Al5 Co1 Zr1 (P4/mmm)
functional: r2SCAN meta-GGA
unscreened plasma energy of free electrons: 4.82 eV
least unscreened plasma energy over polarisations: 3.60 eV
lowest plasmon: 16.69 eV
sunlight absorbed by an opaque piece: 47 %
daylight through a 10 nm film: 28 %
width of hyperbolic range: 0.00 eV

Cu2 Ga2 Sc1 Zn2 (C2/m)
functional: r2SCAN meta-GGA
remark: metallic, and in good metals electrons carry most of the heat
bulk over shear modulus: 3.11
longitudinal sound speed: 4.44 km/s
transverse sound speed: 2.11 km/s
mean sound speed: 2.37 km/s
Debye temperature: 285 K
minimum lattice thermal conductivity: 0.79 W/(m K)

Rh5 Ta1 Zr6 (Immm)
functional: r2SCAN meta-GGA
electrons per atom (filled shells, Zr 4d): 2.9
band centre from the Fermi level (filled shells, Zr 4d): -2.66 eV
electrons per atom (filled shells, Ta 5d): 4.3
band centre from the Fermi level (filled shells, Ta 5d): -1.43 eV
electrons per atom (filled shells, Rh 4d): 8.3
band centre from the Fermi level (filled shells, Rh 4d): -3.18 eV

Ge4 Ir1 Pt3 Sr2 (P-4m2)
functional: r2SCAN meta-GGA
permittivity at 633 nm (ε1): -7.5
permittivity at 633 nm (ε2): 17

RbHgSbCl6 (P312)
functional: r2SCAN+rVV10
electrons per atom (filled shells, Rb 4p): 6.0
band centre from the valence band top (filled shells, Rb 4p): -9.26 eV
electrons per atom (filled shells, Hg 5d): 10
band centre from the valence band top (filled shells, Hg 5d): -5.67 eV
electrons per atom (filled shells, Sb 5s): 2.0
band centre from the valence band top (filled shells, Sb 5s): -6.90 eV

Mg4Ni5Sb4 (R3m)
functional: r2SCAN meta-GGA
interband ε2 (3 eV): 17
interband ε2 (5 eV): 9.4

HfTaMo14 (Cmmm)
functional: r2SCAN meta-GGA
volume: 16.0 Å³ per atom

W2MoTe2Se4 (P3m1)
functional: r2SCAN+rVV10
nearest neighbours (Mo–Se): 2.54 Å
nearest neighbours (W–Se): 2.55 Å
nearest neighbours (W–Te): 2.70 Å

C4H3KN2O2S (P2/c)
functional: r2SCAN+rVV10
shear modulus: 11.8 GPa
Young's modulus: 30.8 GPa
Poisson ratio: 0.30
density: 2.00 g/cm³
hydrostatic bulk modulus: 23.3 GPa
universal anisotropy index: 2.0

Mg3Rh5B2 (P4/mbm)
functional: r2SCAN meta-GGA
volume: 13.0 Å³ per atom

Ag3 Li1 O2 (Ibam)
functional: r2SCAN meta-GGA
mean Bader charge (Li): 0.90 e
mean Bader charge (Ag): 0.45 e
mean Bader charge (O): -1.13 e

C10H7N5O2 (Cc)
functional: HSE06 hybrid DFT
calculated band gap: 2.38 eV